Computed values

## SrCrHO2 in P4/mmm
r2SCAN+U+rVV10 results
E$_{form}$: -2.14 eV per atom

## tetragonal Cl$_2$O$_5$Rh$_2$Sr$_3$ in I4/mmm
r2SCAN results
mean atomic volume: 16.0 Å³/atom

## orthorhombic VLiRb2S4 in Fddd
derived from G0W0@HSE06 results
one-shot GW bandgap correction ΔE$_g$ on top of HSE06: 0.88 eV

## NaBiS2 in I41/amd
r2SCAN+rVV10 results
mean atomic volume: 22.9 Å³/atom

## CuTi2O5 in C2/c
r2SCAN+U results
net spin moment: 0.00 Bohr magnetons per atom

## tetragonal CuF$_4$K in I4/mcm
HSE06 results
computed E$_g$: 4.16 eV

## goethite (FeHO$_2$), transition: Néel
r2SCAN+U fit to orders, mean field results
Néel temperature in the mean-field approximation from a fit to the energies of magnetic configurations: 594 K

## HgUF6 in P42/m
r2SCAN+U results
mean atomic volume: 14.5 Å³/atom

## tetragonal FeMn$_6$Si$_2$Zn in I4/m
r2SCAN results
largest local moment: 3.43 Bohr magnetons
saturation magnetic polarisation J$_s$: 0.48 T
abs(P(E$_F$)): 65 %
lowest energy among non-FM spin configurations, referenced to FM: -127 meV per magnetic atom

## orthorhombic GaMgSc$_2$Si in Pmc2$_1$
r2SCAN results
E$_{form}$: -0.64 eV per atom

## TcO(SO4) in C2/c
HSE06 results
computed E$_g$: 2.10 eV

## BaRh3P3 in Fmmm
PBEsol results
mean atomic volume: 20.5 Å³/atom

## monoclinic CuFeS$_2$Tl in Cc
a study of an altermagnet's splitting in HSE06 (with r2SCAN's k-mesh correction) results
remark: from a coarse k-mesh
average altermagnetic splitting ⟨ΔE⟩ from HSE06: 0.073 eV

## rhombohedral BiNaO$_3$ in R3c
r2SCAN results
E$_{form}$: -1.23 eV per atom

## rhombohedral CsPt$_2$Se$_3$ in R-3m
PBE results
mass density: 7.00 g cm⁻³
E$_{compound}$ − E$_{competing}$ phases: -35 meV per atom
energy of cohesion: 3.95 eV per atom

## monoclinic F$_5$PbSb in Cm
PBE0 results
mean atomic volume: 17.3 Å³/atom

## trigonal BaO$_8$V$_2$Zr in P-3m1
r2SCAN results
net spin moment: 0.00 Bohr magnetons per atom

## InGaSe3 in Cc
r2SCAN+rVV10 results
mean atomic volume: 26.8 Å³/atom

## monoclinic Br$_5$Hg$_2$Li in Cm
r2SCAN+rVV10 results
mean atomic volume: 30.0 Å³/atom

## NiFe3O5F in Pna21
r2SCAN+U results
mean atomic volume: 10.7 Å³/atom

## PuNi5H6 in P3m1
r2SCAN results
mass density: 9.23 g cm⁻³
E$_{compound}$ − E$_{competing}$ phases: 90 meV per atom
energy of cohesion: 3.55 eV per atom
Fermi-level density of states: 0.45 per eV per atom

## cubic BBe$_3$Pd in P2$_1$3
r2SCAN results
mean atomic volume: 9.3 Å³/atom

## triclinic BLi$_2$O$_3$Tl in P-1
r2SCAN results
net spin moment: 0.00 Bohr magnetons per atom

## tetragonal AuLu$_2$RhSb$_2$ in I-42d
PBE results
mass density: 10.47 g cm⁻³
E$_{compound}$ − E$_{competing}$ phases: -51 meV per atom
energy of cohesion: 4.66 eV per atom
Fermi-level density of states: 0.01 per eV per atom